Task: estimate the r2SCAN result for the (10-10) surface plane of Y3AuAl3Si2 (P-62m) (17.9 Å thin film).
Answer: mean nearest-neighbour distance 2.741 angstrom, geometric slab thickness excluding atomic radii 16.91 angstrom and shortest interatomic distance 2.594 angstrom